F_i defect in amorphous Ga-Zn oxide, cation ratio Ga:Zn = 5:1 (site of a twofold-coordinated fluoride anion at charge -1, F–Ga distances of 2.08 and 2.13 Å, Fermi energy at the conduction band edge, with respect to ½F$_2$) was studied in HISS (remark: a learned potential made the glass; not checked against measurements; one site in one model), where its E$_{form}$, charge state -1 equals -4.56 eV.
Within ωB97M(2)//PBE0-D3(BJ), the gas-phase reaction Zr(N(CH3)2)4 → ZrH(N(CH3)2)3 + CH3NCH2 (remark: the same calculation in ωB97M-V missed its lab check on main-group barriers; the saddle lies below the separated products) is found to have an Eyring activation enthalpy at 298 K (single step) of 165.4 kJ mol⁻¹.
gaseous InMe(NH2)2 (name: diamido(methyl)indium) was studied in r²SCAN-D4//ωB97X-D3(BJ) (remark: not checked against measurements), where its vertical IE equals 8.14 eV, its adiabatic electron affinity E$_{ea}$ equals 0.45 eV and its E(neutral) − E(anion) at the anion's equilibrium geometry equals 1.05 eV.
Within r²SCAN, an O atom (bonded to 3 In and 1 Ga; 3.75 Å from the defect) at interstitial H (charge -1; as a hydroxyl; nearest metals Zn at 2.5 Å, Zn at 2.5 Å, Zn at 2.5 Å, Ga at 3.2 Å and Ga at 3.2 Å) in amorphous In-Ga-Zn oxide (In:Ga:Zn = 1:2:1) (remark: such values missed their lab check; a learned potential made the glass; metals trap two of the electrons, and in HSE06 such forms are almost never as stable as charge +1; includes a lasting rearrangement of the glass) is found to have a ¹⁷O QCC (C_Q) of -3.29 MHz and an asymmetry η$_Q$ of the quadrupole coupling tensor of 0.61.
Within r²SCAN + Boltzmann transport with a constant mean free path, La$_4$CoCd (F-43m) (after r2SCAN structural relaxation) (remark: this method missed its lab check) is found to have an ordinary R$_H$ (295 K, B → 0) of -12.2 ×10⁻¹⁰ m³/C.
Within r²SCAN+rVV10//rev-vdW-DF2, solid Cu(C5H2F7N2)2 (C5H2F7N2 has SMILES N=C(C(F)=C([NH-])C(F)(F)F)C(F)(F)F) (2 formula units per primitive cell of the P21/c molecular crystal) (remark: the same calculation in rev-vdW-DF2 missed its lab check on differences between like compounds; melting and decomposition are ignored) is found to have a log10 vapour pressure (Pa) at 25 °C of -8.7, a log10 vapour pressure (Pa) at 50 °C of -6.5, a log10 vapour pressure (Pa) at 100 °C of -3.2, a log10 vapour pressure (Pa) at 150 °C of -0.6 and a T$_{subl}$ at p$_{sat}$ = 1 Torr of 496 K.
Within ωB97X-D3(BJ), the product-side complex on the gas-phase ligand-exchange pathway from MoCl$_4$ + SiH$_2$I$_2$ to MoCl$_3$I + SiH$_2$ClI (spin triplet) is found to have a Si–Cl distance (bond formed in the reaction) of 2.09 Å and a silicon-chlorine bond order from Mayer analysis for the bond that the reaction forms of 0.97.
An ordered monolayer of the phosphonic acid C12H27O3P (R-PO(OH)2 → RPO3H* + ½ H2, R = dodecyl) on Rh(111) (clean surface) was studied in optB88-vdW on rev-vdW-DF2 geometries (remark: not checked against measurements; a small difference, which magnifies errors), where its energy change per molecule added on taking the packing density from 3.22 to 4.02 per nm² (negative if energy is released) equals -3.1 eV and its energy change per molecule added on taking the packing density from 4.02 to 4.60 per nm² (negative if energy is released) equals -2.6 eV.
Within r²SCAN, Ta_i in amorphous Ta$_4$N (relaxed from the largest voids, site-averaged) (remark: a learned potential made the glass) is found to have a Bader charge of Ta at its equilibrium site of 0.32 e, a V$_B$(Ta), relaxed site of 16.9 Å3, a magnetic moment of Ta at rest (not at a saddle point) of 0.0 Bohr magnetons and a shortest Ta–X distance (X = any atom), relaxed geometry of 2.32 Å.
the reaction Si$_2$H$_5$(NiPr$_2$)⁺(g) → SiH$_2$(NiPr$_2$)⁺(g) + SiH$_3$(g) (parent molecule: (diisopropylamino)disilane) was studied in ωB97M-V//ωB97X-D3(BJ) (remark: not checked against measurements), where its dissociation energy at 0 K equals 1.60 eV.
an isolated neutral W–Bi atom pair (collision: head-on, energy: CM frame, electronic state: lowest found) was studied in scalar-relativistic r²SCAN (remark: not checked against measurements), where its closest-approach distance at 300 eV equals 1.041 Å, its closest-approach distance at 1000 eV equals 0.789 Å and its closest-approach distance at 3000 eV equals 0.594 Å.
Within transition-state theory on optB88-vdW//r²SCAN+rVV10, the reaction [C6H17N2Si]* + TiCl4 → Cl* + [C6H17N2Si]TiCl3* at a full inhibitor layer of bis(dimethylamino)dimethylsilane (bound by SiMe2(NMe2)2 → SiC6H17N2* + ½ H2; 1.9 per nm²) on bare (0001) face of ruthenium (1.57 nm² supercell, gas pressure 10 Pa) (remark: not checked against measurements; from a constrained structure, not a true saddle; the adsorbed precursor is ionized, so this holds only at about one per cell; with estimated vibrations) is found to have a base-10 logarithm of the unimolecular rate constant from the adsorbed state in s⁻¹ at 250 °C of 8.1.
Within HSE06-D3(BJ)//r²SCAN+rVV10, the reaction O-H* + TiCl4 → O-TiCl3* + HCl (first ligand exchange) on hydroxylated anatase TiO$_2$(001), OH_t density = 4.7 nm⁻² (t = terminal) (1.28 nm² surface cell) (remark: r2SCAN+rVV10 missed its lab check on barriers; a more strongly bound state lies off this path; other bonds change too) is found to have an energy barrier measured from the adsorbed state of 0.23 eV and a ΔE‡_overall, largest rise from any state to a subsequent one, desorption step included of 0.65 eV.
Within HSE06 ΔSCF on r²SCAN+rVV10 geometries, a Cl atom (bonded to Zr) of intact adsorbed ZrCl4 on β-Si$_3$N$_4$(0001) surface with 6.0 NH$_2$ and 6.0 NH groups per nm² (θ = 0.67 nm⁻²) (remark: not checked against measurements; less sure, as electrons probably drifted into a level that the hole pulls down) is found to have a Cl 2p3/2 CLS vs. Zr-bonded Cl in gas-phase ZrCl$_4$ of -3.09 eV.
Within r²SCAN+rVV10, calcium-doped tetragonal Hf$_{0.5}$Zr$_{0.5}$O$_2$ (space group P42/nmc) with Ca on 6.25% of its cation sites and compensating vacancies on 3.12% of its O sites (ε$_{xx}$ = ε$_{yy}$ = 0% referred to the polar phase's (111) plane, this phase's own lowest-energy orientation, one SQS realization, Hf$_{15}$Zr$_{15}$Ca$_2$O$_{62}$) (remark: the tetragonal cell is distorted, and is tetragonal only on average) is found to have a CN_eff(Ca) of 6.7, an average bond distance of Ca to its bonded neighbors of 2.361 Å, a CN_eff(Hf) of 6.5, an average bond distance of Hf to its bonded neighbors of 2.125 Å, a CN_eff(Zr) of 6.8 and an average bond distance of Zr to its bonded neighbors of 2.160 Å.
Within LAK on r²SCAN geometries, an O atom (bonded to 2 In and 1 Zn; to 2 In and 2 Zn without the defect; 1.64 Å from the defect) at interstitial H (charge +1; as a hydroxyl; nearest metals Zn at 2.4 Å, In at 2.7 Å, In at 2.9 Å, In at 2.9 Å and In at 2.9 Å) in In-Ga-Zn oxide (amorphous, 5:1:3 metal atomic ratio) (remark: such values missed their lab check; a learned potential made the glass; includes a lasting rearrangement of the glass) is found to have a ¹⁷O QCC (C_Q) of 3.08 MHz.